Computed values

compound & symmetry & case & method & result & experiment \\
\hline
TiCo2Al5 & I4/mmm & - & HSE06 & single-crystal elastic constant C33 232.5 GPa; single-crystal elastic constant C44 113.7 GPa; isotropic Poisson ratio (VRH) 0.200; longitudinal wave velocity of the polycrystalline aggregate 7.814 km s⁻¹; isotropic aggregate V_S 4.787 km s⁻¹; Debye temperature from elastic constants 661.4 K & - \\
orthorhombic perovskite YScO3 & - & -2% uniaxial strain parallel to [001] & evGW0@r2SCAN & calculated E_g 7.2 eV & YScO3 (phase not stated): band gap = 5.8 eV (film, co-sputtered on Ge) \\
C4Cl6 & C2/m & at a pressure of 6 GPa & HSE06+D3 & calculated lowest direct bandgap 5.220 eV; hole effective mass (harmonic mean over directions) 1.108 mₑ & - \\
In5N2As2Sb & R3m & +2% uniaxial strain along [0001] & r2SCAN & E(ε) − E(0) 3.464 meV per atom; stress along the uniaxial loading direction (positive for tension) 2.377 GPa & - \\
ilmenite-type ZnSiO3 & R-3 & - & PBEsol & electron effective mass 0.34 mₑ & - \\
Pd5GeP & P4/mmm & - & vdW-DF3-opt2 & enthalpy of formation -0.4 eV per atom & - \\
BaCrS2 & P4/nmm & under biaxial strain of -1.5% in the (001) plane & MACE-MPA-0 (machine-learned potential) & average volume per atom 24 A^3/atom & - \\
LuAgMo2O8 & P-3m1 & at a pressure of 20 GPa & HSE06 & volumetric strain -20.51 % & - \\